{"compound": "Cu(111) surface with an adatom", "system": "reaction Cu(Me2amd)* + H(Me2amd)(g) → Cu(Me2amd)2* + 0.5 H2(g) (Me2amd = N,N'-dimethylacetamidinate) at the added Cu atom (originally bonded to 3 Cu), 1.37 nm² surface cell", "method": "r²SCAN+rVV10", "remark": "not checked against measurements", "reaction energy of the ligand's uptake [eV]": -1.44}
{"compound": "amorphous In-Zn-O with In:Zn = 1:2", "system": "O atom (bonded to 2 In and 3 Zn at 2.11 to 2.25 Å), melt-quench model no. 1, without defects", "method": "r2SCAN", "remark": "such values missed their lab check; a learned potential made the glass", "quadrupole coupling C_Q of ¹⁷O [MHz]": 2.46, "field-gradient asymmetry η": 0.51}
{"compound": "adsorbate-free Rh(111)", "system": "Cl atom (in Cl4Mo; bonded to Mo, and to Rh of the surface; one of 2 alike) of the adsorbed product of the step MoCl5 → MoCl4* + Cl*, θ = 1.01 nm⁻²", "method": "r²SCAN ΔSCF on r²SCAN+rVV10 geometries", "remark": "its lab check passed, but had no case like this; the product may have lower forms", "core-level Cl 2p3/2 binding energy (from the Fermi level, calibrated to one measured line) [eV]": 198.39}
{"compound": "loss of bromine from Al(CH3CH(CH2)CH3)3Br* to form Al(CH3CH(CH2)CH3)3* and Br* on aluminum-terminated Al3Ta(110)", "method": "harmonic transition-state theory on r²SCAN+rVV10//rev-vdW-DF2", "remark": "the same calculation in rev-vdW-DF2 missed its lab check on barriers", "log10 of the forward rate constant in s⁻¹ (200 °C)": 7.4, "log10 of the forward rate constant in s⁻¹ (300 °C)": 8.3, "log10 of the forward rate constant in s⁻¹ (400 °C)": 9.0, "log10 of the backward rate constant in s⁻¹ (300 °C, per site at unit coverages)": 8.2}